First-principles data

hydroxylated beta-Ga2O3 (010) surface with 5.8 terminal and 5.8 bridging OH groups per square nanometre, reaction O-H* + SnCl4 → O-SnCl3* + HCl (first ligand exchange), surface cell area 1.37 nm² | transition-state theory on rev-vdW-DF2//r²SCAN+rVV10 (remark: r2SCAN+rVV10 missed its lab check on barriers) | decadic logarithm of the rate per available site in 1/s, from the gas phase over the barrier, at 1 Torr and 300 °C 1.6 | decadic logarithm of the rate per available site in 1/s, from the gas phase over the barrier, at 1 Torr and 400 °C 1.3 | log₁₀ of the first-order rate constant for reaction from the adsorbed state, in s⁻¹, at 100 °C -3.3 | log₁₀ of the first-order rate constant for reaction from the adsorbed state, in s⁻¹, at 200 °C 0.0 | log₁₀ of the first-order rate constant for reaction from the adsorbed state, in s⁻¹, at 300 °C 2.2 | log₁₀ of the first-order rate constant for reaction from the adsorbed state, in s⁻¹, at 400 °C 3.7